Q: What does HSE12 give for neutral antisite Fe on the Pt sublattice in Zr2FePtSb2 (I-42d) (24-atom supercell) (remark: doubtful: the moment doesn't fit the electron count, so bands are partly filled on this k-mesh)?
A: The calculated E_gap (HOMO-LUMO) is 0.000 eV, the net spin magnetization integrated over the cell is 2.5 Bohr magnetons and the maximum local spin moment is 2.411 Bohr magnetons.

Task: estimate the DFT-PBEsol result for Pt substituting for Co in L12 TiCo3 (Pm-3m) (1 in 24).
Answer: ΔE_sub -0.9 eV

Task: estimate the HISS+SOC result for the (1 0 1) surface of Ba3Lu2O6 (I4/mmm) (film thickness 4.2 Å).
Answer: IP 5.3 eV

Q: What does PET-OMat-S (machine-learned potential) give for CsReCl6 (R-3)?
A: The Voigt–Reuss–Hill shear modulus is 2.58 GPa, the Hill Young's modulus EH is 6.81 GPa, the single-crystal elastic constant C11 is 8.54 GPa, the single-crystal elastic constant C12 is 3.92 GPa, the single-crystal elastic constant C13 is 3.72 GPa and the single-crystal elastic constant C33 is 19.70 GPa.

Q: What does DFT-HSE06 give for the (0 0 1) surface of FeCo4Ni8 (C2/m) (film thickness 10.1 Å)?
A: The calculated band gap is 0.0 eV.

Q: What does DFT-PBEsol give for substitutional Zn on the Ag site in Ti2Pd3Ag (P4mm) (substitution level 1/4)?
A: The ΔE_sub is -0.6 eV.

Task: estimate the DFT-PBEsol result for Ta2CrS6 (C2/m).
Answer: DOS within ~0.4 eV of EF 0.295 states/eV per atom, DOS spin polarization near EF -38.70 % and maximum local spin moment 2.843 Bohr magnetons

Task: estimate the DFT-HSE06 result for substitutional Ga on the Sn site (next to 3 S and 3 Te) in Pb4Sn2S3Te3 (P3m1) (substitution level 1/6) (remark: doubtful).
Answer: net spin magnetization integrated over the cell 0.499 Bohr magnetons and maximum local spin moment 0.022 Bohr magnetons

Task: estimate the MEAM (force field) result for the (0 0 1) surface of CoPt2 (I41/amd) (film thickness 11.4 Å).
Answer: surface energy per unit area 2.3 J/m^2

Task: estimate the DFT-HSE06 result for the (10-11) surface of SrMg2As2 (P-3m1) (film thickness 16.9 Å).
Answer: average distance from each atom to its closest neighbor 2.756 Å, slab thickness d between the centres of the outermost atoms 14.94 Å and shortest interatomic distance 2.590 Å

Task: estimate the DFT-HSE06 result for the (0 0 1) surface of SrTiF6 (Fm-3m) (film thickness 12.8 Å).
Answer: calculated band gap 6.9 eV

Task: estimate the DFT-r2SCAN result for Fe2CrCSn (P4/mmm).
Answer: DOS within ~0.4 eV of EF 0.663 states/eV per atom, DOS spin polarization near EF -24.12 % and maximum local spin moment 2.215 Bohr magnetons

Q: What does DFT-r2SCAN give for substitutional Na on the Bi site in rhombohedral BiAlO3 (R3c) (substitution level 1/8)?
A: The calculated largest Eg near the Fermi energy is 3.702 eV and the calculated E_gap (HOMO-LUMO) is 0.000 eV.

Task: estimate the DFT (LDA) result for substitutional Sn on the In site (site 5 of 6) in In6PAs2Sb3 (P1) (substitution level 1/12).
Answer: calculated E_gap (HOMO-LUMO) 0.000 eV

Task: estimate the DFT-HSE06 result for the (1 1 0) surface of CsLiSeO4 (F-43m) (film thickness 14.4 Å).
Answer: surface energy per unit area 0.3 J/m^2

Task: estimate the r2SCAN+D3(BJ) result for VSnSe4 (P2/m).
Answer: magnetic moment 0.2 μB per atom

Q: What does DFT-r2SCAN give for the (0 1 0) surface of InGaTe3 (Cc) (film thickness 6.4 Å)?
A: The IP is 5.5 eV.

Q: What does DFT-HSE06 give for the (10-11) surface of Cr2InCl6 (P-31m) (12.7 Å film) (remark: doubtful)?
A: The calculated band gap is 0.4 eV.

Q: What does r2SCAN+D3(BJ) give for substitutional Pb on the W site in tungstenite (WS2) (P63/mmc) (substitution level 1/8)?
A: The ΔE_sub is 6.9 eV.

Q: What does DFT-PBEsol give for Cd substituting for Bi in Sc4GeCBi (P21/m) (1 in 4)?
A: The ΔE_sub is 1.3 eV.

Q: What does WC give for the (11-20) surface of YGaSe2 (R-3m) (film thickness 10.1 Å)?
A: The IP is 3.8 eV.

Q: What does r2SCAN+SOC give for substitutional Bi on the Nb site (site 2 of 2) in beta-NbPt3 (substitution level 1/8) (remark: doubtful: it includes the strain energy of another functional's geometry)?
A: The ΔE_sub is 3.5 eV.

Task: estimate the DFT-r2SCAN result for neutral antisite Sr on the Bi sublattice in SrAuBiSe3 (P21/m) (24-atom supercell, elemental reference states).
Answer: E_form -3.1 eV

Task: estimate the rev-vdW-DF2 result for Hf2TiSnTe5S3 (Pm).
Answer: DOS within ~0.4 eV of EF 0.405 states/eV per atom and mixing enthalpy with respect to P2/m Hf2TiSnS8 and P2/m Hf2TiSnTe8 31.41 meV atom⁻¹

Task: estimate the DFT-HSE06 result for Fe4RhPd4 (I4/mmm) (remark: doubtful: it includes the strain energy of another functional's geometry).
Answer: formation energy from the elements -0.3 eV/atom

Q: What does vdW-DF3-opt2 give for Hf2TaZr3GaBi2 (Amm2) (remark: doubtful: it includes the strain energy of another functional's geometry)?
A: The mixing enthalpy with respect to P-62m Hf3Zr3GaBi2 and P-62m Ta3Zr3GaBi2 is -4.665 meV atom⁻¹.

Q: What does r2SCAN+D3(BJ)-ATM give for a neutral Zn vacancy in BaMgAu2Zn2 (C2/m) (24-atom cell)?
A: The DOS within ~0.4 eV of EF is 0.415 states/eV per atom.

Task: estimate the MS0 result for neutral antisite Al on the Hf sublattice in Hf3RhCoCuAl3 (P-6) (27-atom supercell).
Answer: DOS within ~0.4 eV of EF 0.426 states/eV per atom

Q: What does DFT-HSE06 give for neutral antisite Hf on the S sublattice (next to 3 Hf and 3 Sc) in Sc3HfC2S2 (P3m1) (32-atom supercell)?
A: The DOS within ~0.4 eV of EF is 0.220 states/eV per atom.

Task: estimate the vdW-DF-C09 result for the (0 0 1) surface of Ti3Ta2C4 (C2/m) (film thickness 13.0 Å).
Answer: DOS within ~0.2 eV of EF 0.528 states/eV per atom

Q: What does DFT-PBEsol give for substitutional N on the C site in B1 NbC (x_N = 25%)?
A: The DOS within ~0.4 eV of EF is 0.391 states/eV per atom.

Task: estimate the DFT-PBEsol result for the (1 0 0) surface of Sc2Zn (I4/mmm) (film thickness 8.1 Å).
Answer: calculated band gap 0.0 eV